r2SCAN+rVV10 predicts that interstitial W inside the layer in free-standing monolayer WS2 (2H) under 2% biaxial compression has an equilibrium charge state at midgap of 0.00 e.
PBE0-D3(BJ)//ωB97X-D3(BJ) gives the gas-phase ion-pair formation e⁻ + SnCl3(OSiMe3) → SnCl2(OSiMe3)⁺ (rearranged) + Cl⁻ + e⁻ (remark: not checked against measurements) a thermodynamic threshold energy at 0 K of 6.81 eV.
transition-state theory on rev-vdW-DF2//r2SCAN+rVV10 predicts that MoOCl4 adsorbed on a full inhibitor layer of ethanol (bound by EtOH + OH* → C2H5O* + H2O; 3.4 per nm²) on a-SiO2 (4.1 OH/nm²) (1.45 nm² periodic slab, gas held at 10 Pa) (remark: not checked against measurements; one patch of a glass that a learned potential made; the slab has a lower form; with estimated vibrations) has a log10 of the equilibrium fractional coverage by the intact molecule at 400 °C, ignoring reactions of -9.2.
r2SCAN+rVV10 predicts that an F atom (bonded to 3 Co of the surface; one of 2 alike) of reacted XeF2 (split into Xe (with no bond to the surface) and 2 × F (on Co)) on bare Co(0001) (coverage 1.19 per nm²) (remark: other products may be lower) has a d_min(F_ads–Co_surf) of 2.00 angstrom, a F-Co bond length to surface (max) of 2.06 angstrom and a vertical position with respect to the top non-H surface atom prior to adsorption of 1.5 angstrom.
harmonic transition-state theory on r2SCAN+rVV10//rev-vdW-DF2 predicts that the reaction SiCl2OCH(CH2N(CH3)2)(CH3)* → dmap* + SiCl2* on Ni/Si-terminated NiSi(010) (axes b < a < c) (dmap: 1-dimethylamino-2-propoxide) (remark: the same calculation in rev-vdW-DF2 missed its lab check on barriers; the surface itself rearranges) has a decadic logarithm of the forward rate coefficient in s⁻¹ at 200 °C of 5.9, a decadic logarithm of the forward rate coefficient in s⁻¹ at 300 °C of 7.2 and a decadic logarithm of the forward rate coefficient in s⁻¹ at 400 °C of 8.1.
DD-r2SCAN gives the H_i–V_Mg center in rock-salt MgO (most stable configuration of each charge state) (remark: not checked against measurements) a lowest principal value of the elastic dipole tensor for q = -1, EF = E_VBM (positive = expansive) of 0.2 eV, a middle eigenvalue of the elastic dipole tensor, charge state -1, EF at the valence band maximum (positive for lattice expansion) of 4.0 eV and a largest elastic dipole eigenvalue at charge -1, Fermi energy at the valence-band maximum (positive if the lattice expands) of 4.0 eV.
optB86b-vdW on r2SCAN geometries predicts that Cu solute in TaC (space group Fm-3m, #225) (chemical potentials bounded by the elemental phases or spontaneous vacancy formation, competing compounds not considered) (remark: not checked against measurements) has an equilibrium activation energy for diffusion by the interstitial mechanism, relative to its most stable site (Ta-rich limit) of 6.18 eV and an equilibrium activation energy for diffusion by the interstitial mechanism, relative to its most stable site (C-rich limit) of 6.03 eV.
harmonic transition-state theory on RPBE//rev-vdW-DF2 gives the elementary reaction SiH3Cl* → SiH2Cl* + H* on the Si-terminated (111) surface of C54-phase TiSi2 at a preadsorbed Cl coverage of 10.3 nm⁻² (supercell area of 1.36 nm²) (remark: the surface itself rearranges; the layer rearranges into a lower form than its reference; the layer has a lower arrangement that the search missed; counts from the reactant's rearranged layer; the top may be too high, as its layer is in a higher form than the reactant's; may include a further rebuilding of the surface; the reactant is unbound in this method, so this means little) a decadic logarithm of the forward rate coefficient in s⁻¹ at 200 °C of -8.7, a decadic logarithm of the forward rate coefficient in s⁻¹ at 300 °C of -5.2 and a decadic logarithm of the forward rate coefficient in s⁻¹ at 400 °C of -2.8.
r2SCAN+rVV10 gives the Br_S defect in 2H-MoS2 (space group P63/mmc, #194) a Q_Bader(Br), q = +1 of -0.33 e, a Q_Bader(Br), q = 0 of -0.39 e and a Q_Bader(Br), q = -1 of -0.45 e.
HSE06 ΔSCF on r2SCAN+rVV10 geometries predicts that a surface Hf atom (bonded to 6 O, and to P of the adsorbate; 1.8 Å below the adsorbate-free surface's top heavy atom) beside intact adsorbed PH3 on (-111)-oriented monoclinic HfO2 after surface hydroxylation (2.3 × 10¹⁴ terminal and 2.3 × 10¹⁴ bridging OH groups/cm²) (adsorbate coverage of 0.76 per nm²) (remark: its lab check passed, but had no case like this; its calibration, in a metal, may not carry over; less sure for a transition metal in a compound) has a Hf 4f7/2 core-level binding energy (CLBE, from the surface's pre-adsorption vacuum level, aligned to one measured peak) of 21.40 eV.
ωB97M-V//ωB97X-D3(BJ) gives the gas-phase dissociation SiBr(OMe)2⁺ → Si(OMe)2⁺ + Br (remark: not checked against measurements) a ΔE_diss(0 K) of 3.92 eV.
DD-PBE0 on HSE06 geometries gives the H_i defect in 2H-AlN (charge state 0, total spin 1/2, approximate point group C3v) (remark: this charge is never the stable one) a net unpaired spin on all aluminum atoms combined of 0.07 electrons, a net unpaired spin on all hydrogen atoms combined of 0.54 electrons and a net unpaired spin on all nitrogen atoms combined of 0.39 electrons.
RPBE//rev-vdW-DF2 predicts that Rh(cyclo[CH2CHCHCHCHCH])(EtCp) adsorbed on Rh(111) (remark: the same calculation in rev-vdW-DF2 missed its lab check) has a formation energy relative to Rh(s), CH4(g) and H2(g) of 15.45 eV.
ωB97X-D3(BJ) predicts that gaseous AsOCl2⁺ (singlet, cation of: dichlorooxoarsenic) has an arsenic–oxygen distance of 1.576 angstrom, a distance from central As to ligand Cl of 2.036 angstrom, a Cl-As-Cl bond angle of 111 deg and a Cl–As–O valence angle of 125 deg.
r²SCAN predicts that O on C's site in C (space group Fd-3m) (charge +1, 1 unpaired electron) has an on-site force constant of O along the softest direction of 21.3 eV/Å², an intermediate principal value of the onsite force-constant tensor Φii of the oxygen atom of 25.3 eV/Å² and a maximum principal value of the onsite force-constant tensor Φii of the oxygen atom of 25.3 eV/Å².
LDA gives polar orthorhombic (Pca21) HfO2 with Ca on 3.12% of the cation sites and compensating vacancies on 1.56% of the O sites ((111) film at -3% biaxial strain, one quasi-random Hf31CaO63 cell) (remark: not checked against measurements) an average clamped static dielectric constant of 20.5, a clamped out-of-plane dielectric constant of the film (static) of 22.4, a direction-averaged optical permittivity of 5.12, a clamped static relative permittivity along a (long axis) of 17.8, a static dielectric constant along b at fixed strain of 21.3 and an εcc(0) at fixed strain, c being the polar axis of 22.3.